First-principles data

interstitial O near the orthorhombic Hf₀.₅Zr₀.₅O₂(100)/amorphous Al₂O₃ interface (0.6 Å into the orthorhombic Hf0.5Zr0.5O2 from interface 1, bonded to 1 Al + 1 Hf + 1 O + 1 Zr at charge +2, bonded to 1 Al + 1 Hf + 1 Zr at charge -2) was studied in TASK (remark: one site in one model; a metastable level in HSE06; the same calculation in HSE06 missed its lab check), where its ε(+1/0) − E_VBM (orthorhombic Hf₀.₅Zr₀.₅O₂) equals 0.70 eV.